GGA-PBEsol run on Ra4AuHg2Tl [R-3m] finished: formation energy = -0.46 eV per atom
r²SCAN run on Rb2TiO3 (rubidium metatitanate) [P21/m] finished: formation energy = -2.57 eV per atom
r²SCAN+rVV10 run on Cs2Hg3PbBi4 [P4mm] finished: formation energy = -0.11 eV per atom
r²SCAN+rVV10 run on Rb2Te5 [C2/m] finished: formation energy = -0.64 eV per atom
r²SCAN+rVV10 run on Tl2SBr6 [Fm-3m] finished: formation energy = -0.45 eV per atom
r²SCAN run on KPdSn [P21/m] finished: formation energy = -0.44 eV per atom
r²SCAN run on Na2TaNbS4 [Pmma] finished: formation energy = -1.40 eV per atom
r²SCAN run on NdRh3P [P4mm] finished: formation energy = -0.99 eV per atom
r²SCAN run on CaPdBN [P4/nmm] finished: formation energy = -1.04 eV per atom
r²SCAN run on LiAgCl2 [P4/mmm] finished: formation energy = -1.32 eV per atom
HSE run on K2Mg3SiP4 [C222] finished: formation energy = -0.63 eV per atom
r²SCAN+rVV10 run on SrSeO3 [Pnma] finished: formation energy = -2.11 eV per atom; vs lab value: SrSeO3 (phase not stated): formation enthalpy = -1051.8 kJ/mol (298.15 K, reaction calorimetry)
r²SCAN run on Ti2Ta2CN3 [R-3m] finished: formation energy = -1.41 eV per atom
GGA-PBE run on ZrPH [P-6m2] finished: formation energy = -1.06 eV per atom
r²SCAN+rVV10 run on ScGaP2S6 [R3] finished: formation energy = -0.73 eV per atom
r²SCAN run on Zn2SnO4 (zinc orthostannate) [Pbam] finished: formation energy = -1.70 eV per atom